Computed values

1. Sc3AsS2Se4 [Cm], +2.25% uniaxial strain along [010]: HSE06+D3(BJ) minimum optical phonon frequency ω_min at the Γ point (imaginary modes negative) 69.30 cm⁻¹
2. As2S3 [Pnma]: r2SCAN+D4 (remark: doubtful: it includes the strain energy of another functional's geometry) E_f -0.18 eV atom⁻¹ [experiment: As2S3 (orpiment, P21/c): formation enthalpy -91.6 kJ/mol (298.15 K)]
3. Nb₂Pt [I4/mcm]: LDA calculated band-gap energy 0.00 eV [experiment: Nb2Pt (P42/mnm): band gap 0 eV (a metal, no gap)]
4. CdMg3S2Te2 [Pm], +1.5% biaxial strain in the (001) plane, other dimensions held: PBEsol (remark: doubtful) static k value 8.9
5. Ag₂CdGeS₂Se₂ [Fmm2]: PBEsol E_f -0.29 eV atom⁻¹
6. PtInSn [F-43m]: PBEsol VRH shear modulus G 33.08 GPa, E_VRH 90.05 GPa, max. Γ phonon freq. (computed cell) 167.3 cm⁻¹, ν_VRH 0.361, longitudinal sound speed in the polycrystalline material 3.745 km s⁻¹, transverse acoustic velocity vT in polycrystalline form 1.747 km s⁻¹
7. ordered SnS₁.₇₅Se₀.₂₅ [R3m]: sX-LDA calculated smallest direct gap 1.434 eV
8. HfIr₂Cu [P4/mmm]: PBEsol E_f -0.61 eV atom⁻¹